First-principles data

We ran r2SCAN on r2SCAN+rVV10 geometries on a surface C atom (bonded to 3 H, and to C of the adsorbate; 1.3 Å below the adsorbate-free surface's top heavy atom) beside reacted trifluoroacetylacetone (enol) (turned into C6H8F3O2 (with CH3 from the slab, on Si)) on (101) surface of α-cristobalite SiO₂ bearing 2.4 trimethylsiloxy and 2.4 OH groups per square nanometer (θ = 0.61 nm⁻²) (remark: one of several forms of this termination; other products may be lower) and found that its ground-state Bader charge of C is -0.01 e and its Bader charge of C with the core hole (hole charge included) is -1.11 e.

We ran r2SCAN ΔSCF on r2SCAN+rVV10 geometries on a surface Zr atom (bonded to 6 O, and to O of the adsorbate; 1.4 Å below the adsorbate-free surface's top heavy atom; one of 3 alike) beside intact adsorbed W(CO)6 on clean monoclinic ZrO₂(-111) surface (θ = 0.75 nm⁻²) (remark: its lab check passed, but had no case like this; less sure for a transition metal in a compound) and found that its initial-state contribution to the substrate-referenced zirconium 3d5/2 binding-energy shift is 0.03 eV.